* diamond cubic elemental silicon (Fd-3m, #227), substitutional Pd (Pd<sub>Si</sub>), charge -1, spin 1/2, about C1 symmetry, nucleus: Si with 4 Si at 2.35 to 2.36 Å, 5.97 Å from the atom with the most spin: PBEsol on HSE06 geometries (remark: not the lowest state that a search found; the ground state is unsure; the isotropic part lacks core polarization) ²⁹Si Fermi contact term -41.3 MHz, b(²⁹Si) (A∥ = a + 2b) -3.15 MHz